Computed values

IrSi (Pnma, no. 62), Ru solute, chemical potentials bounded by the elemental phases or spontaneous vacancy formation, competing compounds not considered | optB86b-vdW on r²SCAN geometries (remark: the same calculation in r2SCAN missed its lab check; this route is in doubt) | activation energy for Ir-vacancy-mediated diffusion at equilibrium under Ir-rich conditions, referenced to the most stable site 4.20 eV | equilibrium activation energy Q for diffusion via Ir vacancies in the Si-rich limit, measured from its lowest-energy site 2.91 eV
IrO2 (P42/mnm), dissolved Pt, rich limits set by the pure elements or spontaneous vacancies, ignoring other compounds | optB86b-vdW on r²SCAN geometries (remark: the same calculation in r2SCAN missed its lab check; this route is in doubt) | activation energy for Ir-vacancy-mediated diffusion at equilibrium under Ir-rich conditions, referenced to the most stable site 7.53 eV | equilibrium activation energy Q for diffusion via Ir vacancies in the O-rich limit, measured from its lowest-energy site 4.69 eV